First-principles data

[r²SCAN] HfCo4Ni intermetallic (space group F-43m): reflectance at 450 nm = 60 %, reflectance at 550 nm = 57 %, reflectance at 633 nm = 58 %, reflectance at 650 nm = 58 %
[r²SCAN] tungsten nickel boride (WNiB2) (space group Pnma): reflectance at 450 nm = 45 %, reflectance at 550 nm = 50 %, reflectance at 633 nm = 56 %, reflectance at 650 nm = 57 %
[r2SCAN+rVV10] Y8BiSb3Te4 (space group R-3m): reflectance at 450 nm = 33 %, reflectance at 550 nm = 30 %, reflectance at 633 nm = 26 %, reflectance at 650 nm = 25 %
[r²SCAN] La3RuAl intermetallic (space group P-1): reflectance at 450 nm = 55 %, reflectance at 550 nm = 56 %, reflectance at 633 nm = 57 %, reflectance at 650 nm = 58 %